HSE06 hybrid DFT gives MgScIrCu (F-43m) a calculated bandgap of 0.0 eV.
DFT (PBEsol) predicts that CuAl<sub>2</sub>S<sub>3</sub>Br (Cm) has an incompressibility of 47 GPa.